compound, space group, system, theory, Bader charge of N (ground state) [e], change in the Bader charge of N (from the perfect crystal) [e]
beta-trisilicon tetranitride, P6_3/m, "Rh atom occupying a Si lattice site, charge +1, atom: N with 2 Si at 1.75 to 1.76 Å and 1 Rh at 1.82 Å, 1.8 Å from the defect", r2SCAN, -1.61, 0.70